DFT results

W9Al2Si [Immm] by r2SCAN meta-GGA => volumetric mass density 15.65 g/cm³, decomposition energy (negative if stable) 246 meV/atom, cohesive energy of the solid 6.81 eV per atom, total density of states (TDOS) at E_F 0.66 per eV per atom
Tl2PdAs2Se6 [P-3, no. 147] by r²SCAN+rVV10 => volumetric mass density 6.60 g/cm³, decomposition energy (negative if stable) 19 meV/atom, cohesive energy of the solid 3.14 eV per atom
BaYCuAs2 [R3m] by r2SCAN meta-GGA => volumetric mass density 5.83 g/cm³, decomposition energy (negative if stable) 32 meV/atom, cohesive energy of the solid 4.40 eV per atom, total density of states (TDOS) at E_F 0.09 per eV per atom
AgBr [Cmcm, no. 63] by r²SCAN+rVV10 => volumetric mass density 6.56 g/cm³, decomposition energy (negative if stable) 19 meV/atom, cohesive energy of the solid 2.74 eV per atom; vs measured: AgBr (Fm-3m): density = 6.47 g/cm³ (single crystal, 293 K), cohesive energy = 2.55 eV per atom
LuIr2BeB [I4mm, no. 107] by r2SCAN meta-GGA => volumetric mass density 13.92 g/cm³, cohesive energy of the solid 6.49 eV per atom, total density of states (TDOS) at E_F 0.117 per eV per atom
LiBe2AlS4 [I-4] by r2SCAN meta-GGA => volumetric mass density 2.24 g/cm³, decomposition energy (negative if stable) 43 meV/atom
CuZnGa [F-43m] by r2SCAN meta-GGA => volumetric mass density 7.10 g/cm³, cohesive energy of the solid 2.77 eV per atom, total density of states (TDOS) at E_F 0.309 per eV per atom
AlSbI5 [C2, no. 5], NM calculation by r²SCAN+D4 => volumetric mass density 4.12 g/cm³
Nb2V3Ga [R-3m, no. 166] by r2SCAN meta-GGA => volumetric mass density 7.40 g/cm³, decomposition energy (negative if stable) 46 meV/atom, cohesive energy of the solid 5.12 eV per atom, total density of states (TDOS) at E_F 0.67 per eV per atom
Cs3TaS4 [I-43m, no. 217] by r²SCAN+rVV10 => volumetric mass density 4.06 g/cm³, decomposition energy (negative if stable) 69 meV/atom, cohesive energy of the solid 4.35 eV per atom
Cs2PtHg [R3m, no. 160] by r2SCAN meta-GGA => volumetric mass density 5.84 g/cm³, decomposition energy (negative if stable) 162 meV/atom, cohesive energy of the solid 1.97 eV per atom
Os2HfGa [Fm-3m, no. 225] by r2SCAN meta-GGA => volumetric mass density 16.86 g/cm³, decomposition energy (negative if stable) 145 meV/atom, cohesive energy of the solid 6.70 eV per atom, total density of states (TDOS) at E_F 0.71 per eV per atom
ZnBe(SeCN)4 [P21] by r2SCAN meta-GGA => volumetric mass density 2.53 g/cm³, cohesive energy of the solid 4.59 eV per atom
TlInAs2 [P-4m2, no. 115] by r²SCAN+rVV10 => volumetric mass density 6.68 g/cm³, decomposition energy (negative if stable) 51 meV/atom, cohesive energy of the solid 2.91 eV per atom, total density of states (TDOS) at E_F 0.00 per eV per atom
TaHgPbSb [P4/nmm] by r2SCAN meta-GGA => volumetric mass density 11.87 g/cm³, decomposition energy (negative if stable) 124 meV/atom, cohesive energy of the solid 3.42 eV per atom, total density of states (TDOS) at E_F 0.62 per eV per atom
LaOs3Si2 [P6/mmm, no. 191] by r2SCAN meta-GGA => volumetric mass density 12.51 g/cm³, decomposition energy (negative if stable) 234 meV/atom, cohesive energy of the solid 6.67 eV per atom, total density of states (TDOS) at E_F 0.37 per eV per atom
BN [P6_3/mmc, no. 194] by r2SCAN meta-GGA => volumetric mass density 2.21 g/cm³, decomposition energy (negative if stable) -1242 meV/atom, cohesive energy of the solid 6.87 eV per atom; vs measured: density = 2.25 g/cm³ (hexagonal, theoretical), cohesive energy = 6.6 eV per atom (hexagonal)
KMoO3 [Pm-3m, no. 221] by GGA-PBEsol => volumetric mass density 5.10 g/cm³, total density of states (TDOS) at E_F 0.21 per eV per atom
Li3N [Pm-3n, no. 223] by r2SCAN meta-GGA => volumetric mass density 1.84 g/cm³, decomposition energy (negative if stable) 194 meV/atom, cohesive energy of the solid 2.63 eV per atom; vs measured: Li3N (hexagonal, P6/mmm): density = 1.27 g/cm³ (298 K)
Cs2HgP4O12 [I-4] by r²SCAN+rVV10 => volumetric mass density 4.34 g/cm³, decomposition energy (negative if stable) 45 meV/atom, cohesive energy of the solid 4.85 eV per atom
Cs2Ta3ReO12 [R3m, no. 160] by r2SCAN meta-GGA => volumetric mass density 6.93 g/cm³, decomposition energy (negative if stable) 4 meV/atom, cohesive energy of the solid 6.41 eV per atom
RhTe6I3 [R-3c, no. 167] by r²SCAN+D4 => volumetric mass density 5.94 g/cm³, decomposition energy (negative if stable) -37 meV/atom
LiBa4Ta3O12 [R3m, no. 160] by r2SCAN meta-GGA => volumetric mass density 7.66 g/cm³, decomposition energy (negative if stable) 44 meV/atom, cohesive energy of the solid 6.59 eV per atom
NaIr(SO4)2 [P-3] by r2SCAN meta-GGA => volumetric mass density 4.64 g/cm³, decomposition energy (negative if stable) 26 meV/atom, cohesive energy of the solid 4.42 eV per atom